Computed values

the reaction SiBr3CH3* → SiBr2CH3* + Br* on Si-terminated ZrSi2(021) (axes c < a < b) by RPBE//rev-vdW-DF2 (remark: the saddle is mainly another motion than the bond's breaking; the reactant is unbound in this method, so this means little) → barrier height from the adsorbed reactant to the transition state 0.51 eV